Simulation summary

crystal; space group; case; method; remark; result
Ti4Co3IrP4; P-43m, No. 215; -; PBEsol+DMFT; -; "largest paramagnetic-state d-shell local moment at long times 0.000 μ_B; instantaneous d-shell moment (maximum over sites) 1.571 μ_B"
C3H3BrN2O3; P21/m; +1% biaxial strain in the (100) plane, other dimensions held; rVV10; -; "energy difference ΔE with respect to the unstrained lattice 0.302 meV/atom; mean biaxial stress (tension positive) 0.393 GPa"
Sb4As2SeS2; P1, No. 1; Cm order; DFT (PBEsol); -; V/N 25 Å^3/atom
C2I4O2Pt2; C2/c; at 4 GPa; HSE06+D3; -; "lattice constant a 9.871 Å; lattice constant b 8.525 Å; c lattice constant 12.01 Å; mass density 6.671 g/cm^3; avg. NN distance rNN 1.864 Å; minimum first-shell coordination distance d_min of C 1.137 Å"
KMnBiCl6; P312, No. 149; -; PET-OMat-S (machine-learned potential); -; min. optical phonon freq. at Γ (imag. as negative) 39.36 cm⁻¹
CBrN; R3m, No. 160; -; DFT-LDA; -; min. optical phonon freq. at Γ (imag. as negative) 155.5 cm⁻¹
HfZrVS6; Cm, No. 8; spins ferromagnetic; BEEF-vdW; doubtful: it includes the strain energy of another functional's geometry; ΔHf -1.3 eV atom⁻¹
UFeSe3; Cmcm, No. 63; -; DFT (PBEsol); -; "mass density 9.477 g/cm^3; avg. NN distance rNN 2.514 Å; lattice constant a 3.815 Å"